1. ScCoSn [Pnma]: DFT (r2SCAN) net spin moment 0.00 μ_B/atom
2. AlZn3Zr2 [R-3m]: DFT-PBEsol incompressibility 119 GPa
3. Mn2MgSi2 [I4/mmm]: DFT (r2SCAN) shear modulus μ 50 GPa, E-modulus 130 GPa
4. Y2Ge [Cmcm]: DFT (r2SCAN) cell volume per atom 26.6 Å³/atom
5. Bi2Te2S [R-3m], temperature: 600, bands: hse06, carriers: electrons, doping: 19: r²SCAN's bands fitted to HSE06's (without spin-orbit coupling) HSE06 energy gap Eg of the underlying band structure 0.44 eV
6. InPt7Ge2 [I4/mmm]: r²SCAN with the coupling to phonons electronic specific heat coefficient γ calculated with r2SCAN 11.03 mJ/(mol K²)
7. Co2ZrAl [Fm-3m]: r²SCAN, quasi-harmonic to first order mean linear thermal expansion coefficient at 300 K from r2SCAN 8.63 ppm/K, average linear thermal expansion coefficient from 300 to 1000 K calculated with r2SCAN 9.3 ppm/K, Grüneisen γ (300 K, r²SCAN) 1.41, αV BT (300 K, r²SCAN) 3.78 MPa/K
8. HfTa3C2 [P3m1]: DFT (r2SCAN) ρ_calc 14.40 g/cm³, decomposition energy ΔEd (compound minus competing phases) 40 meV atom⁻¹, cohesive energy 8.26 eV/atom, electronic density of states at the Fermi level N(EF) 0.47 per eV per atom